{"compound": "InCuAuPt", "space_group": "No. 119", "system": "Fe_{Pt} defect, 1 in every 8 substituted", "method": "hybrid DFT (HSE06)", "substitutional energy [eV]": 1.56}
{"compound": "HgCd5Se6", "space_group": "No. 157", "system": "Au_{Cd} defect (site 2 of 2), 1 in every 15 substituted", "method": "DFT (LDA)", "remark": "doubtful: it includes the strain energy of another functional's geometry", "substitutional energy [eV]": 2.32}
{"compound": "ordered HfS1.5Se0.5", "system": "P_{Se} defect in a sheet, 1 in every 6 substituted", "method": "MS0", "remark": "doubtful: it includes the strain energy of another functional's geometry", "substitutional energy [eV]": 2.46}
{"compound": "La9ScSn2", "space_group": "P4/mmm", "system": "In substituting for Sn, 1 in 4", "method": "TM", "remark": "doubtful: it includes the strain energy of another functional's geometry", "substitutional energy [eV]": 0.84}
{"compound": "ordered In0.125Ga0.875P0.25As0.75", "space_group": "No. 8", "system": "Sb_{As} defect (site 3 of 6), 1 in every 12 substituted", "method": "hybrid DFT (HSE06)", "substitutional energy [eV]": 0.60}
{"compound": "Cd5Au3", "space_group": "No. 15", "system": "Zn_{Cd} defect (6-fold site), 1 in every 20 substituted", "method": "r²SCAN+SOC", "remark": "doubtful: it includes the strain energy of another functional's geometry", "substitutional energy [eV]": -0.13}
{"compound": "CuYSe2", "space_group": "No. 14", "system": "La_{Y} defect, 1 in every 8 substituted", "method": "DFT (PBEsol)", "substitutional energy [eV]": -0.27}
{"compound": "NpB2C", "space_group": "R-3m", "system": "S substituting for B, 1 in 12", "method": "SevenNet-l3i5 (machine-learned potential)", "substitutional energy [eV]": 1.04}